Calculated properties

compound  system  theory  remark  theoretical intrinsic coercivity from the steepest slope of the polarization-reversal path, forward [MV/cm]  intrinsic coercive field from max. dE/dP along the path, backward switching [MV/cm]
Sr/W co-substituted Pca2₁ Hf₀.₅Zr₀.₅O₂ (Sr on 3.12% of cation sites, W on 3.12% of cation sites)  stress-free, one quasi-random Hf15Zr15SrWO64 cell, uniform polarization reversal with the polar and spacer layers swapping roles  r2SCAN+rVV10  this method missed its lab check; real films switch at far lower fields  10.6  9.4
polar orthorhombic (Pca21) Hf₀.₅Zr₀.₅O₂ with Sc on 12.5% of the cation sites and compensating vacancies on 3.12% of the O sites  (111) film at 0% biaxial strain, one quasi-random Hf14Zr14Sc4O62 cell, uniform polarization reversal with the polar and spacer layers swapping roles  PBEsol  the same calculation in r2SCAN+rVV10 missed its lab check; real films switch at far lower fields  6.7  3.7
wurtzite-structure Al₀.₇₅Sc₀.₂₅N with 6.25% anion-site occupancy by oxygen and 2.08% charge-compensating metal-site vacancies  (0001) film at -3% biaxial strain, one quasi-random Al35Sc12N45O3 cell, uniform polarization reversal through the layered hexagonal structure  r2SCAN  the same calculation in r2SCAN+rVV10 missed its lab check; real films switch at far lower fields  40.7  40.8
polar orthorhombic (Pca21) HfO₂ with Pr on 12.5% of the cation sites and compensating vacancies on 3.12% of the O sites  stress-free, one quasi-random Hf28Pr4O62 cell, uniform polarization reversal with oxygen crossing the cation planes, through Pbcm  r2SCAN  the same calculation in r2SCAN+rVV10 missed its lab check; the polar phase is strongly distorted; includes an atom's hop to another site; real films switch at far lower fields  16.8  18.7
polar orthorhombic (Pca21) HfO₂ with Gd on 6.25% of the cation sites and compensating vacancies on 1.56% of the O sites  (001) film at -1% biaxial strain, one quasi-random Hf30Gd2O63 cell, uniform polarization reversal with the polar and spacer layers swapping roles  LDA  the same calculation in r2SCAN+rVV10 missed its lab check; real films switch at far lower fields  13.9  9.2
Y/Nb co-substituted Pca2₁ HfO₂ (Y on 6.25% of cation sites, Nb on 6.25% of cation sites)  (001) film at -2% biaxial strain, one quasi-random Hf28Y2Nb2O64 cell, uniform polarization reversal with oxygen crossing the cation planes, through Pbcm  r2SCAN+rVV10  this method missed its lab check; real films switch at far lower fields  20.3  20.7
Y/V co-substituted Pca2₁ Hf₀.₅Zr₀.₅O₂ (Y on 9.38% of cation sites, V on 9.38% of cation sites)  stress-free, one quasi-random Hf13Zr13Y3V3O64 cell, uniform polarization reversal through the tetragonal structure  PBEsol  the same calculation in r2SCAN+rVV10 missed its lab check; the polar phase is strongly distorted; real films switch at far lower fields  13.2  10.6
polar orthorhombic (Pca21) HfO₂ with Al on 12.5% of the cation sites and compensating vacancies on 3.12% of the O sites  (111) film at -2% biaxial strain, one quasi-random Hf28Al4O62 cell, uniform polarization reversal with the polar and spacer layers swapping roles  PBEsol  the same calculation in r2SCAN+rVV10 missed its lab check; a more distorted form of the stress-free polar phase is lower; probably an upper bound; real films switch at far lower fields  5.5  8.6
wurtzite-type Zn₀.₆₇Mg₀.₃₃O containing Ce at 4.17% of cation sites and charge-balancing cation vacancies at 4.17% of cation sites  stress-free, one quasi-random Zn28Mg16Ce2O48 cell, uniform polarization reversal through the layered hexagonal structure  r2SCAN+rVV10  this method missed its lab check; real films switch at far lower fields  6.9  9.5
polar orthorhombic (Pca21) Hf₀.₇₅Zr₀.₂₅O₂ with Sc on 6.25% of the cation sites and compensating vacancies on 1.56% of the O sites  stress-free, one quasi-random Hf23Zr7Sc2O63 cell, uniform polarization reversal with the polar and spacer layers swapping roles  r2SCAN+rVV10  this method missed its lab check; another path to the same state is lower; real films switch at far lower fields  18.1  16.4
polar orthorhombic (Pca21) ZrO₂ with La on 6.25% of the cation sites and Cl on 3.12% of the anion sites  stress-free, one quasi-random Zr30La2O62Cl2 cell, uniform polarization reversal with oxygen crossing the cation planes, through Pbcm  r2SCAN  the same calculation in r2SCAN+rVV10 missed its lab check; real films switch at far lower fields  13.2  11.6
polar orthorhombic (Pca21) Hf₀.₅Zr₀.₅O₂ with Gd on 12.5% of the cation sites and F on 6.25% of the anion sites  stress-free, one quasi-random Hf14Zr14Gd4O60F4 cell, uniform polarization reversal with the polar and spacer layers swapping roles  r2SCAN+rVV10  this method missed its lab check; real films switch at far lower fields  13.8  7.3